With TASK, we obtain for interstitial H close to the interface of HfO$_{2}$ on the Ga-terminated (001) surface of GaAs (2.5 Å into the GaAs from interface 2, the lower cation-terminated (001) face of GaAs against HfO2, bonded to 1 As at charge +1, bonded to 1 Ga at charge -1) (remark: one site in one model; a metastable level in HSE06; the same calculation in HSE06 missed its lab check) a transition level above valence band of GaAs (+1/0) of 1.08 eV.
Calculations on interstitial H near the interface of Al2O3 on As-terminated GaAs(001) (7.3 Å into the GaAs from interface 2, the lower As-terminated (001) face of GaAs against Al2O3, bonded to 1 As + 1 Ga at charge +1, bonded to 1 Ga at charge -1) with TASK (remark: one site in one model; a metastable level in HSE06; the same calculation in HSE06 missed its lab check) yield a transition level above valence band of GaAs (+1/0) of 1.06 eV.
Calculations on interstitial H near the pseudomorphic Al$_{0.25}$Ga$_{0.75}$As/GaAs(001) interface (7.0 Å from interface 2 on the GaAs side, q = +1: bonded to 1 As and 1 Ga, q = -1: bonded to 1 Ga) with r2SCAN (remark: one site in one model; its depth differs with its charge; the same calculation in HSE06 missed its lab check) yield a transition level above valence band of GaAs (+1/-1) of 0.59 eV.
Calculations on an As vacancy in the interfacial region of pseudomorphic In$_{0.5}$Ga$_{0.5}$P on GaAs(001) (7.7 Å deep in GaAs, measured from interface 1, 4-fold coordinated by Ga) with TASK (remark: one site in one model; one charge is only metastable; the same calculation in HSE06 missed its lab check) yield a transition level above valence band of GaAs (+3/+2) of -0.07 eV, a transition level above valence band of GaAs (+3/+1) of -0.25 eV and a transition level above valence band of GaAs (+2/+1) of -0.42 eV.